At the DFT (r2SCAN) level, the (010) face of Sc₃CoCu₂ (space group Cmmm, orthorhombic) (20.2 Å film) shows an average DOS within approximately ±0.2 eV of the Fermi level of 0.609 states/eV per atom, a spin polarisation of the electronic states near the Fermi level of 2.66 % and a maximum local spin moment of 1.084 Bohr magnetons.

At the r²SCAN+SOC level, the (110) face of TiNbVIr (space group F-43m, cubic) (6.5 Å film) shows an average DOS within approximately ±0.2 eV of the Fermi level of 1.005 states/eV per atom.

At the hybrid DFT (HSE06) level, the (110) face of ScPdAuZn (space group F-43m, cubic) (13.5 Å film) shows an average DOS within approximately ±0.2 eV of the Fermi level of 0.413 states/eV per atom.

According to DFT (r2SCAN), the (001) face of Ti₅WRu₆ (space group Immm, orthorhombic) (19.4 Å film) has an average DOS within approximately ±0.2 eV of the Fermi level of 0.554 states/eV per atom.

According to DFT (PBEsol), the (110) face of MgHf₂Zr (space group P4mm, tetragonal) (8.8 Å film) has an average DOS within approximately ±0.2 eV of the Fermi level of 1.041 states/eV per atom.

At the r²SCAN+SOC level, the (110) face of Nb₄VIr₅ (space group P4/mmm, tetragonal) (8.0 Å film) shows an average DOS within approximately ±0.2 eV of the Fermi level of 1.030 states/eV per atom.

At the r²SCAN+SOC level, the (001) surface of Ta2W (space group I4/mmm) (4.9 Å film) (remark: doubtful) shows an average DOS within approximately ±0.2 eV of the Fermi level of 0.777 states/eV per atom.

According to BEEF-vdW, an atomically thin sheet of WMo₃ReS₁₀ (space group Cm, monoclinic) (2 layers) has an average DOS within approximately ±0.2 eV of the Fermi level of 0.372 states/eV per atom.